Simulation summary

compound & symmetry & system & functional & remark & defect formation energy [eV] \\
\hline
ordered Mg$_{0.2}$Zn$_{0.8}$Se$_{0.8}$Te$_{0.2}$ & Cm, no. 8 & neutral Li$_\text{i}$ center, supercell size: 30 atoms, reference: pure elements & HSE06 hybrid DFT & doubtful: it includes the strain energy of another functional's geometry & 1.02 \\
BaAg$_{2}$InSe$_{4}$ & I$\bar{4}$2m, no. 121 & neutral V$_\text{In}$ center, supercell size: 32 atoms, reference: pure elements & DFT (PBEsol) & - & 3.64 \\
SrGeP$_{2}$O$_{8}$ & C2/c, no. 15 & neutral H$_\text{i}$ center, supercell size: 48 atoms, reference: pure elements & r2SCAN meta-GGA & - & 2.30 \\
Ba$_{3}$ZrCr$_{2}$O$_{9}$ & P$\bar{3}$m1, no. 164 & neutral V$_\text{Cr}$ center, supercell size: 30 atoms, reference: pure elements & DFT (PBEsol) & - & 6.33 \\
Ag$_{15}$In$_{4}$Sb & P4/mmm, no. 123 & neutral V$_\text{Ag}$ center (site 4 of 6), supercell size: 40 atoms, reference: pure elements & r²SCAN+D4 & - & 0.76 \\
Cd$_{6}$Se$_{5}$Te & Pmm2, no. 25 & neutral Te$_\text{i}$ center, supercell size: 24 atoms, reference: pure elements & r²SCAN+SOC & - & 2.06 \\
ordered Ga$_{0.75}$Al$_{0.25}$P$_{0.5}$Sb$_{0.5}$ & C2, no. 5 & neutral Ga$_\text{Sb}$ center, supercell size: 32 atoms, reference: pure elements & AM05 & doubtful: it includes the strain energy of another functional's geometry & 1.58 \\
Cd5Zn2S6Se & R3m & neutral Zn vacancy (next to 1 S and 3 Se), 42-atom cell, from the pure elements & DFT-LDA & doubtful: it includes the strain energy of another functional's geometry & 3.83 \\
ordered In$_{0.875}$Al$_{0.125}$ & Fm$\bar{3}$m, no. 225 & neutral V$_\text{Al}$ center, 32-atom supercell, Al-rich conditions & r²SCAN+SOC & doubtful & -0.65 \\
AuCu$_{7}$ & Fm$\bar{3}$m, no. 225 & neutral V$_\text{Au}$ center, 32-atom supercell, Cu-rich conditions & DFT (PBEsol) & - & 1.50 \\
Ca6ZnAl & C2/m & neutral Al vacancy, 32-atom cell, from the pure elements & r2SCAN meta-GGA & doubtful & 0.98 \\
AgAsO$_{3}$ & R$\bar{3}$, no. 148 & neutral As$_\text{i}$ center, supercell size: 30 atoms, reference: pure elements & r2SCAN meta-GGA & - & 3.21 \\
TaMnRuGa & F$\bar{4}$3m, no. 216 & neutral Ga$_\text{Ru}$ center, supercell size: 32 atoms, reference: pure elements & DFT (PBEsol) & - & 1.59 \\
TaMn$_{2}$S$_{6}$ & C2/m, no. 12 & neutral V$_\text{Mn}$ center, supercell size: 27 atoms, reference: pure elements & r²SCAN+rVV10 & - & 3.80 \\
Bi$_{3}$O$_{4}$Br & P4/mmm, no. 123 & neutral V$_\text{Bi}$ center (8-fold site), supercell size: 32 atoms, reference: pure elements & vdW-DF2 & doubtful: it includes the strain energy of another functional's geometry & 6.08 \\
NbW$_{2}$MoS$_{8}$ & Pmm2, no. 25 & neutral S$_\text{W}$ center (site 1 of 2), supercell size: 24 atoms, reference: pure elements & r²SCAN+D3(BJ) & - & 5.81 \\
Fe$_{2}$AlSi & Pm$\bar{3}$m, no. 221 & neutral V$_\text{Fe}$ center, supercell size: 32 atoms, reference: pure elements & r2SCAN meta-GGA & - & 0.46 \\
TiPtAu & I4mm, no. 107 & neutral Ti$_\text{Au}$ center, supercell size: 27 atoms, reference: pure elements & vdW-DF-cx & doubtful: it includes the strain energy of another functional's geometry & 0.97 \\
ordered Ga$_{0.8}$Al$_{0.2}$As$_{0.4}$Sb$_{0.6}$ & Cm, no. 8 & neutral V$_\text{Ga}$ center (next to 2 As and 2 Sb), supercell size: 30 atoms, reference: pure elements & DFT (PBEsol) & - & 2.38 \\
Ti$_{2}$Pd$_{3}$Te$_{8}$Se$_{2}$ & P3m1, no. 156 & neutral Te$_\text{Pd}$ center (site 3 of 3), supercell size: 45 atoms, reference: pure elements & r²SCAN+D3(BJ) & - & 1.52 \\
Ti$_{3}$NbGe$_{5}$Si$_{3}$ & P2, no. 3 & neutral V$_\text{Si}$ center (next to 5 Ge, 1 Nb, 4 Si and 4 Ti), supercell size: 36 atoms, reference: pure elements & HSE06 hybrid DFT & doubtful: it includes the strain energy of another functional's geometry & 2.17 \\
ordered In$_{0.125}$Al$_{0.875}$P$_{0.5}$As$_{0.5}$ & Pm, no. 6 & neutral As$_\text{i}$ center, supercell size: 32 atoms, reference: pure elements & SevenNet-l3i5 (machine-learned potential) & - & 2.50 \\
SrCu$_{12}$ & C2/m, no. 12 & neutral V$_\text{Cu}$ center (14-fold site), 26-atom supercell, Cu-rich conditions & HSE06 hybrid DFT & doubtful: it includes the strain energy of another functional's geometry & 0.69 \\
BaLaMn$_{2}$S$_{5}$ & P4/mmm, no. 123 & neutral V$_\text{La}$ center, supercell size: 36 atoms, reference: pure elements & r²SCAN+rVV10 & not the ground state & 8.61 \\